1. RbK3P2O7 (space group C222_1): r²SCAN + spin-orbit coupling spin splitting ΔEVB 0.00 meV, CB spin splitting 0.00 meV
2. Cs4Rb2Zn2O5 (space group C2/m): r²SCAN + spin-orbit coupling spin splitting ΔEVB 0.00 meV, spin-splitting parameter α of the valence band 0.00 eV Å, CB spin splitting 0.00 meV, CB spin-splitting coefficient α 0.00 eV Å
3. CsTlCaCl6 (space group P312): r²SCAN + spin-orbit coupling spin splitting ΔEVB 12 meV, spin-splitting parameter α of the valence band 0.07 eV Å, CB spin splitting 0.00 meV
4. PdSnTe3 (space group C2/m): r²SCAN + spin-orbit coupling spin splitting ΔEVB 0.00 meV, spin-splitting parameter α of the valence band 0.00 eV Å, CB spin splitting 0.00 meV, CB spin-splitting coefficient α 0.00 eV Å
5. InSbCl6 (space group P3): r²SCAN + spin-orbit coupling spin splitting ΔEVB 0.00 meV, CB spin splitting 0.00 meV
6. RbYTiS4 (space group P21/m): r²SCAN + spin-orbit coupling spin splitting ΔEVB 0.00 meV, spin-splitting parameter α of the valence band 0.00 eV Å, CB spin splitting 0.00 meV, CB spin-splitting coefficient α 0.00 eV Å
7. C14H17NO2 (space group P2_1): r²SCAN + spin-orbit coupling spin splitting ΔEVB 0.00 meV, CB spin splitting 0.00 meV
8. Na6CrP4 (space group P6_3mc): r²SCAN + spin-orbit coupling spin splitting ΔEVB 0.00 meV, CB spin splitting 0.00 meV